Mo3Ru3P2 (Pm) / PET-OMat-S (machine-learned potential) / formation energy -0.15 eV per atom
Lu2PN (P4/mmm) / PET-OMat-S (machine-learned potential) / formation energy -1.41 eV per atom
FeCo2PtNi4 (P-4m2) / MACE-MPA-0 (machine-learned potential) / formation energy -0.05 eV per atom
zinc-blende tungsten carbide / DFT-r2SCAN / formation energy 0.42 eV per atom [experiment: WC (simple hexagonal metal sublattice, P-6m2): formation enthalpy -41 kJ/mol (298 K)]
TiMo7 (P2/m) / SevenNet-0 (machine-learned potential) / formation energy -0.10 eV per atom
PbCaH4 (Pmn21) / PBEsol+D3(BJ) (remark: doubtful: it includes the strain energy of another functional's geometry) / formation energy -0.12 eV per atom
Ge2GaSbTe5 (Cm) / PET-OMat-S (machine-learned potential) / formation energy -0.10 eV per atom
W2Mo2S3Te5 (Pm) / optB88-vdW / formation energy -0.41 eV per atom
FePt9 (P-6m2) / revPBE (remark: doubtful: it includes the strain energy of another functional's geometry) / formation energy -0.01 eV per atom
BiSbSe3 (Immm) / DFT-PBEsol (remark: doubtful: it includes the strain energy of another functional's geometry) / formation energy -0.09 eV per atom
BaTi3O6 (P4/mmm) / MACE-MPA-0 (machine-learned potential) / formation energy -2.80 eV per atom
CsInTi2O6 (P4/mmm) / SevenNet-l3i5 (machine-learned potential) / formation energy -2.16 eV per atom
AlBNP (P3m1) / DFT-PBEsol / formation energy -0.82 eV per atom
AuSn2Sb2 (C222) / PBEsol+D3(BJ) (remark: doubtful: it includes the strain energy of another functional's geometry) / formation energy -0.01 eV per atom
ordered LiTa0.5Nb0.5O3 (P4/m) / DFT (LDA) (remark: doubtful: it includes the strain energy of another functional's geometry) / formation energy -2.88 eV per atom
ordered Mg0.5Zn0.5SnO3 (R3) / MACE-MPA-0 (machine-learned potential) / formation energy -1.96 eV per atom
ordered Sr0.5Ba0.5HfO3 (P4/mmm) / DFT-r2SCAN (remark: doubtful: it includes the strain energy of another functional's geometry) / formation energy -3.74 eV per atom
AgCoO4 (Amm2) / PBE+rVV10L (remark: doubtful: it includes the strain energy of another functional's geometry) / formation energy -0.17 eV per atom
LiZrNbCu (Pmm2) / SevenNet-l3i5 (machine-learned potential) (remark: doubtful: it relaxed to a cell whose proportions differ from the given one's by over 8%) / formation energy 0.25 eV per atom
ScIn2Al2N5 (R3m) / DFT-PBE / formation energy -0.76 eV per atom
PbHfO3 (I4/m) / DFT-PBE (remark: doubtful: it includes the strain energy of another functional's geometry) / formation energy -2.54 eV per atom
Rb3BrI2 (P4/mmm) / PET-OMAD-S (machine-learned potential) / formation energy -1.65 eV per atom
TlGaSe2 (P-6m2) / LAK (remark: doubtful: it includes the strain energy of another functional's geometry) / formation energy -0.38 eV per atom
Cd2Ge2N3Cl3 (R3) / DFT-PBEsol / formation energy -0.25 eV per atom